First-principles data

Calculations on the reaction Hf(NMe2)4 → C8H23HfN4* + H* (by C-H scission; Hf(NMe2)4 = tetrakis(dimethylamido)hafnium) at a full inhibitor layer of N,N-dimethylaniline (bound by PhNMe2 → C8H10N* + ½ H2; 2.0 per nm²) on bare W(110) surface (1.48 nm² cell) with optB88-vdW//r²SCAN+rVV10 (remark: not checked against measurements) yield a transition-state energy (relative to the separated reactants) of 0.45 eV, an activation barrier (from the adsorbed state) of 1.50 eV, a shift of the transition-state energy by the inhibitor (inhibited less uninhibited surface, each at its best site) of 3.37 eV and a reaction energy (from the separated reactants to the adsorbed products) of -0.32 eV.